Calculated properties

Crystal, Symmetry, Case, Method, Remark, Result
gallium phosphide, "F-43m, no. 216", "B substituting for Ga at the (111) coherent twin boundary, a rotation twin, charge 0", HSE06 on r2SCAN geometries (VASP), not checked against measurements, "segregation energy at the site closest to the fault plane (negative = bound) 0.052 eV; minimum segregation energy among sites near the fault, negative if attractive -0.009 eV"
amorphous SiOₓ (x = 1.75) containing one interstitial Rh atom, -, "charge +1, mean over cells", PBEsol on r2SCAN geometries, not checked against measurements; the glass is a bond-switching model; an electronic state is unsure, "effective migration barrier over 10 Å, measured from the lowest site 3.23 eV"
adatom of Al on free-standing puckered monolayer GeS, -, -, r2SCAN+rVV10, such values missed their lab check, (+1/+2) CTL above the VBM -0.77 eV; (+1/+2) CTL below the CBM 2.75 eV; (+2/+1) charge transition level relative to the vacuum level -6.11 eV
"SiMe3(NHSiMe3) adsorbed on fluorinated bixbyite Y2O3(111), with 3.1 bridging F per nm²", -, "coverage 0.52 per nm², intact", rev-vdW-DF2//r2SCAN+rVV10, not checked against measurements, Ead (negative values indicate attraction to the surface) -0.92 eV
theta-Al2O3, C2/m, "Ga on Al's site next to a vacancy of Al, charge -2, spin 1/2, on the Al site with 4 O at a mean 1.77 Å and the Al site with 4 O at a mean 1.77 Å, about C1 symmetry, nucleus: Al with 6 O at 1.84 to 1.97 Å, part of the defect, 3.54 Å from the atom with the most spin", HSE06, -, aluminum-27 nuclear quadrupole coupling eQV_zz/h 5.70 MHz; electric field gradient asymmetry parameter 0.59; local spin population from Voronoi analysis 0.000 electrons
baddeleyite (zirconia), -, "complex formed by substitutional Ca on the Zr site and an O vacancy defect, charge -1, spin 1/2, on the O site with 3 Zr at a mean 2.09 Å, about C1 symmetry, nucleus: Zr with 7 O at 2.06 to 2.27 Å, 3.4 Å from the atom with the most spin", r2SCAN on HSE06 geometries, not checked against measurements, quadrupole interaction constant eQV_zz/h for zirconium-91 -26.2 MHz
interstitial H in amorphous Sn-Zn oxide (Sn:Zn = 1:2), -, mean over samples, HSE06, "a learned potential made the glass; not checked against measurements; the RPA puts such levels lower in energy; some of its traps are shallow in r2SCAN, and may ionise in a larger cell", EC − ε(+1/-1) with each charge state at its lowest-energy site -0.39 eV
first intermediate in the aqueous cleavage of the Zr-O bond of Zr(OSiH3)2(OH)-OSiH3 (a cluster model of a silicate of Zr) by HCl, -, "3 further explicit waters, etchant at 1 mol/L, its parts already together, a path on which the metal first binds the new group; at this point: with the bond whole and a new group other than water on the metal", B3LYP-D4/C-PCM, -, internuclear distance of the scissile Zr–O bond to the leaving group 1.993 Å; new-bond length d(Zr–Cl) 2.577 Å; ∠(new ligand–central atom–leaving group) 91 °